Calculated properties

DFT (r2SCAN) run on BaAgIn6 (P4/mmm), Pd substituting for Ag, 1 in 4 (remark: doubtful) finished: substitutional energy = -1.0 eV
DFT-LDA run on YIrO5 (C2/c, monoclinic), F_O (site 1 of 3), substituted fraction x = 1/20 finished: near-Fermi-level density of states (DOS, window half-width ≈ 0.4 eV) = 0.602 states/eV per atom
rSCAN run on Tl3SbAs2Te6 (C2/m) (remark: doubtful: it includes the strain energy of another functional's geometry) finished: formation energy = -0.2 eV/atom
optPBE-vdW run on ZnBi2O6 (P-31m), (10-11) surface, 9.7 Å film finished: E_vac − E_CBM = 7.2 eV
DFT (r2SCAN) run on kesterite Cu2ZnGeTe4, P_Cu (site 2 of 2), 12.5% P doping finished: unit-cell parameter a = 6.124 Å, unit-cell edge length c = 11.93 Å, average bond length at the dopant site (4 nearest neighbors) = 2.725 Å, relative change in volume per atom = 2.828 %
N12 run on BaCuSi2P3 (P21/m, monoclinic) finished: computed widest gap in the density of states around E_F = 0.649 eV, computed occupied-unoccupied gap = 0.649 eV
DFT (r2SCAN) run on Co2AlSi2 (P-3m1, trigonal), Na_Si, 8.33% Na doping finished: near-Fermi-level density of states (DOS, window half-width ≈ 0.4 eV) = 0.460 states/eV per atom
DFT-LDA run on MgPb2SSe2 (Imm2, orthorhombic) (remark: doubtful: it includes the strain energy of another functional's geometry) finished: formation energy = -0.8 eV/atom